Formula  Space group  Theory  Result
C40H24F4N2O8Rh2  P-1  r2SCAN+rVV10  n(N 2p) per atom summed over filled states 3.3; occupied N 2p band centre relative to the VBM -5.20 eV; n(H 1s) per atom summed over filled states 0.7; occupied H 1s band centre relative to the VBM -6.89 eV; n(Rh 4d) per atom summed over filled states 7.6; occupied Rh 4d band centre relative to the VBM -1.82 eV
Hf-Co compound Hf2Co7  Fmmm  r²SCAN  n(Hf 5d) per atom summed over filled states 3.3; hafnium 5d band centre (filled states only, Fermi level at zero) -2.84 eV; n(Co 3d) per atom summed over filled states 7.8; cobalt 3d band centre (filled states only, Fermi level at zero) -2.70 eV
Sc10Ga3Sb3  P-62m  r²SCAN  n(Sb 5s) per atom summed over filled states 1.5; antimony 5s band centre (filled states only, Fermi level at zero) -10.25 eV; n(Sb 5p) per atom summed over filled states 3.9; antimony 5p band centre (filled states only, Fermi level at zero) -3.43 eV
F1 H4 N1 O4 S1 Sn1  P21/c  r2SCAN+rVV10  n(N 2p) per atom summed over filled states 4.2; occupied N 2p band centre relative to the VBM -7.20 eV; n(H 1s) per atom summed over filled states 0.4; occupied H 1s band centre relative to the VBM -7.37 eV; n(Sn 5s) per atom summed over filled states 1.7; occupied Sn 5s band centre relative to the VBM -2.89 eV
Fe2NiPt  Pmmm  r²SCAN  n(Fe 3d) per atom summed over filled states 6.6; iron 3d band centre (filled states only, Fermi level at zero) -3.13 eV; n(Ni 3d) per atom summed over filled states 8.8; nickel 3d band centre (filled states only, Fermi level at zero) -2.26 eV; n(Pt 5d) per atom summed over filled states 9.1; platinum 5d band centre (filled states only, Fermi level at zero) -3.94 eV
Ta2NiSi2 (tantalum nickel silicide)  C2/m  r²SCAN  n(Ta 5d) per atom summed over filled states 4.2; tantalum 5d band centre (filled states only, Fermi level at zero) -3.10 eV; n(Ni 3d) per atom summed over filled states 8.9; nickel 3d band centre (filled states only, Fermi level at zero) -3.03 eV; n(Si 3p) per atom summed over filled states 3.0; silicon 3p band centre (filled states only, Fermi level at zero) -4.77 eV
La2ZnGa10  I4/mmm  r²SCAN  n(La 5d) per atom summed over filled states 2.0; lanthanum 5d band centre (filled states only, Fermi level at zero) -3.03 eV; n(La 4f) per atom summed over filled states 0.2; lanthanum 4f band centre (filled states only, Fermi level at zero) -1.45 eV; n(Zn 3d) per atom summed over filled states 9.9; zinc 3d band centre (filled states only, Fermi level at zero) -8.24 eV
Hf3Co6P5 (hafnium cobalt phosphide)  Pmmn  r²SCAN  n(Hf 5d) per atom summed over filled states 3.2; hafnium 5d band centre (filled states only, Fermi level at zero) -3.50 eV; n(Co 3d) per atom summed over filled states 7.9; cobalt 3d band centre (filled states only, Fermi level at zero) -2.38 eV; n(P 3p) per atom summed over filled states 3.7; phosphorus 3p band centre (filled states only, Fermi level at zero) -5.45 eV
MgNiRhGe (magnesium nickel rhodium germanide)  F-43m  r²SCAN  n(Ni 3d) per atom summed over filled states 9.0; nickel 3d band centre (filled states only, Fermi level at zero) -2.06 eV; n(Rh 4d) per atom summed over filled states 8.7; rhodium 4d band centre (filled states only, Fermi level at zero) -3.03 eV; n(Ge 4s) per atom summed over filled states 1.4; germanium 4s band centre (filled states only, Fermi level at zero) -10.07 eV
C14H12MnN2O6  P21/c  r2SCAN+rVV10  n(C 2p) per atom summed over filled states 2.6; occupied C 2p band centre relative to the VBM -5.71 eV; n(O 2p) per atom summed over filled states 4.8; occupied O 2p band centre relative to the VBM -5.19 eV
Ag2CrV2S6  C2/m  r²SCAN  n(Ag 4d) per atom summed over filled states 9.8; occupied Ag 4d band centre relative to the VBM -3.83 eV; n(Cr 3d) per atom summed over filled states 4.8; occupied Cr 3d band centre relative to the VBM -2.42 eV; n(V 3d) per atom summed over filled states 3.7; occupied V 3d band centre relative to the VBM -2.36 eV
Cl2 Cs5 O4 Ta1  Amm2  r2SCAN+rVV10  n(Cl 3p) per atom summed over filled states 5.8; occupied Cl 3p band centre relative to the VBM -1.13 eV
K2AcReN4 (potassium actinium rhenium nitride)  I-4  r²SCAN  n(K 3p) per atom summed over filled states 6.0; occupied K 3p band centre relative to the VBM -13.73 eV; n(Ac 6d) per atom summed over filled states 1.5; occupied Ac 6d band centre relative to the VBM -2.38 eV; n(Ac 5f) per atom summed over filled states 0.4; occupied Ac 5f band centre relative to the VBM -1.83 eV
La-Ni-Pd compound La4Ni3Pd  Pmm2  r²SCAN  n(La 5d) per atom summed over filled states 2.3; lanthanum 5d band centre (filled states only, Fermi level at zero) -2.00 eV; n(La 4f) per atom summed over filled states 0.2; lanthanum 4f band centre (filled states only, Fermi level at zero) -1.67 eV; n(Ni 3d) per atom summed over filled states 8.9; nickel 3d band centre (filled states only, Fermi level at zero) -1.75 eV
Li2PaSe3 (lithium protactinium selenide)  Immm  r2SCAN+rVV10  n(Pa 6d) per atom summed over filled states 2.4; n(Pa 5f) per atom summed over filled states 1.8; occupied Pa 5f band centre relative to the VBM -1.08 eV; n(Se 4p) per atom summed over filled states 4.7; occupied Se 4p band centre relative to the VBM -3.15 eV
Ca-Cu-Zn-Ga compound CaCu4ZnGa2  R-3m  r²SCAN  n(Cu 3d) per atom summed over filled states 9.8; copper 3d band centre (filled states only, Fermi level at zero) -3.37 eV; n(Zn 3d) per atom summed over filled states 10; zinc 3d band centre (filled states only, Fermi level at zero) -7.86 eV; n(Ga 4s) per atom summed over filled states 1.5; gallium 4s band centre (filled states only, Fermi level at zero) -6.69 eV